Computed values

According to a mean-field microkinetic model on optB88-vdW//rev-vdW-DF2 (worse than guessing on published processes), thermal atomic layer deposition of TiSi on the silicon-terminated TiSi(210) surface (lattice parameters b < c < a) using TiI4 followed by SiH3N(CH3)2 (doses: 10 Pa for 2 s then 100 Pa for 10 s, with 5 s purges) (remark: this model missed its lab check; some by-products' volatility is assumed; saturation is unsure, as dense layers rebuild the surface; no growth of TiSi, with solid C favoured; that may be false, as this functional puts deposition too far uphill) has a net per-cycle Si growth at 300 °C of 0.00 atoms/nm² and a net per-cycle Ti growth at 300 °C of 0.00 atoms/nm².
According to HSE06 on r²SCAN geometries, MgZnO2, Pmc2₁ phase, with 6.25% of Zn replaced by Ta (1.3 × 10^21 cm^-3) (chemically ordered alloy, neutral supercell dopants, host r2SCAN lattice constants, m site symmetry, SOC neglected) (remark: not checked against measurements; another form is close in energy, and other methods may prefer it; its carriers are neither clearly free nor bound) has a second Ta d level from the bottom in the conduction band, centroid E − E_VBM of 6.43 eV, a lower edge of the second-lowest Ta d resonance in the conduction band relative to the valence band maximum of 6.24 eV, a highest energy of the second Ta d-like level from the bottom in the conduction band above the top of the valence band of 6.63 eV, a filling fraction of the second-lowest-lying Ta d state in the conduction band of 0.0 % and a second-lowest Ta d conduction-band level weight on Ta of 49 %.
According to r²SCAN+rVV10 on rev-vdW-DF2 geometries, an ordered monolayer of the carboxylic acid C5H10O2 (R-COOH → RCOO* + ½ H2, R = butyl) on clean iridium (111) surface (packing density 3.93 molecules/nm², 1 per supercell) (remark: not checked against measurements) has a bare-substrate work function of 5.64 eV.
At the transition-state theory with Eckart tunneling on ωB97M-V//ωB97X-D3(BJ) level, the metathesis reaction ZrHCl3 + SiH4 → ZrH2Cl2 + SiH3Cl in the gas phase (remark: not checked against measurements) shows a log10 of the reaction efficiency k/k_coll at 100 °C in the high-pressure limit of -18.5, a log10 of the reaction efficiency k/k_coll at 200 °C in the high-pressure limit of -15.6, a log10 of the reaction efficiency k/k_coll at 300 °C in the high-pressure limit of -13.6 and a log10 of the reaction efficiency k/k_coll at 400 °C in the high-pressure limit of -12.2.
At the r²SCAN with semicore states level, a Ga atom (bonded to 4 O at 1.83 to 1.91 Å) in a-In–Ga–Zn–O with cation ratio In:Ga:Zn = 1:4:1 (defect-free, melt-quenched sample 5) (remark: such values missed their lab check; a learned potential made the glass; the sign means little, as η is near 1) shows a ⁷¹Ga NMR quadrupolar coupling parameter C_Q of 16.9 MHz.
According to DD-PBE0 on r²SCAN geometries, an extra Ga atom in amorphous HfO2 (Fermi level at mid-gap) (remark: not checked against measurements; a learned potential made the glass) has a most stable charge state of 3 e.
According to LAK on r²SCAN geometries, an H atom (neighbours In at 1.86 Å (which has 4 O), In at 2.17 Å (4 O), In at 2.43 Å (4 O); nearest O at 2.88 and 3.04 Å) at an O vacancy holding one H (charge 0; as H on metal; the missing O was bonded to 3 In; nearest metals In at 2.1 Å, In at 2.1 Å, In at 2.2 Å, In at 3.1 Å and Zn at 3.5 Å) in indium zinc oxide (amorphous, 5 In per 1 Zn) (remark: not checked against measurements; a learned potential made the glass; the structure isn't a minimum in HSE06; it may ionize in a larger cell; this form is never the stable one in HSE06) has an isotropic hyperfine constant A_iso of ¹H of 41.7 MHz, a ¹H A-tensor principal value (smallest by absolute value) of 37.9 MHz, a ¹H hyperfine coupling tensor principal component (intermediate in magnitude) of 38.6 MHz and a principal value of A(¹H) with the largest magnitude of 48.5 MHz.
At the r²SCAN+rVV10 level, a shorted capacitor of wurtzite ZnO (0001) between N-ended MoN(0001) electrodes (8 cation planes thick, NiAs-type MoN strained to fit the film, abrupt single-domain model) (remark: not checked against measurements; an electrode reconstructed; carriers spilled into the film in r2SCAN+rVV10, so barriers and fields reflect a pinned band edge, not the interface) shows an out-of-plane internal field E_int in the film (positive if parallel to the polarization) of -2.7 MV/cm.